SCAN run on orthorhombic BiSc₂SbO₈ (Immm, no. 71) finished: ΔEf = -2.4 eV atom⁻¹